Computed values

Calculations on a substitutional nitrogen impurity at the oxygen site (N_O) (site 1 of 3) in CaSeO4 (calcium selenate) (space group #64) (1 in every 16 substituted) with HSE06 yield a ΔE_sub of 4.84 eV.
Calculations on Ti2NbPd (space group #123) with r2SCAN+SOC yield a D(E) averaged from about 0.2 eV below to about 0.2 eV above E_F of 0.836 states/eV per atom and a mean magnitude of the group velocity on the Fermi surface of 3.726 10⁵ m/s.
Calculations on a (100)-oriented film of MgLa2Ga2 (~8 Å thick, indexed on the ordered crystal's axes, outermost Ga replaced by Sn) with GGA-PBEsol yield a ⟨d_NN⟩ of 2.971 Å, a height difference Δz between the highest and lowest atoms of 6.439 Å and a substituent–host nearest-neighbor distance in the film of 2.817 Å.
With GGA-PBEsol, we obtain for W2CoNi2Si4 (space group Imm2) a K_0 of 200 GPa.
With PET-MAD-S 1.6 (machine-learned potential), we obtain for Li2RaGeTe2Se2 (space group #42) an aggregate shear-wave velocity V_S of 1.465 km s⁻¹ and a Debye temperature from elastic constants of 156.5 K.
With r2SCAN+D3(BJ), we obtain for a neutral selenium-on-tellurium antisite defect (Se_Te) in Hf3S3Se2Te (space group #156) (36 atoms/cell) a D(E) averaged from about 0.4 eV below to about 0.4 eV above E_F of 0.128 states/eV per atom.
With GGA-PBEsol, we obtain for Ca2MgZnN (space group #123) (remark: doubtful: the cell and its end members may not have kept one structure) a mixing enthalpy with respect to Pm-3m Ca3ZnN and Pm-3m Mg3ZnN of -6.221 meV atom⁻¹.
With AM05, we obtain for In2MnHfTiS6 (space group C2) a maximum spin magnetic moment on a single atom of 4.120 μ_B.
Calculations on Pb3CdSSe3 (space group #44) with r2SCAN+rVV10 yield a V/N of 26.9 Å3/atom.
With r²SCAN, we obtain for Hg2Al3GaSe4Te4 (space group #5) a hole conductivity effective mass (directional harmonic mean) of 0.318 m_e and a mixing enthalpy with respect to C2 HgGa2Se2Te2 and C2 HgAl2Se2Te2 of 0.512 meV atom⁻¹.
Calculations on the (0001) surface of Ni2InGa2 (space group P-3m1) (9.7 Å film) with r2SCAN+rVV10 yield a surface energy γ of 1.72 J/m^2.
With r2SCAN+rVV10+SOC, we obtain for MgIrZn2 (space group I4/mmm) a D(E) averaged from about 0.4 eV below to about 0.4 eV above E_F of 0.349 states/eV per atom.
With GGA-PBEsol, we obtain for Sn8Ge4Pb3Si (space group #6) a mass density of 6.177 g/cc, a ⟨d_NN⟩ of 2.674 Å, a unit-cell edge length a of 7.765 Å, a unit-cell edge length b of 4.457 Å, a length of lattice vector c of 14.89 Å and a conventional unit cell angle β of 99.70 °.
With r²SCAN, we obtain for VSCl (space group #12) (remark: doubtful: it includes the strain energy of another functional's geometry) a formation energy of -1.29 eV per atom.
Calculations on MnFe7Pd6Ni2 (space group #5) with HSE06 (remark: doubtful: it includes the strain energy of another functional's geometry) yield a mixing enthalpy with respect to I4/mmm Mn4Pd3Ni and I4/mmm Fe4Pd3Ni of 14.16 meV atom⁻¹.
With HISS, we obtain for the NaBi3O4Br2 (110) surface (space group #38) (thickness t = 5.9 Å) a calculated direct gap E_g,dir of 3.567 eV.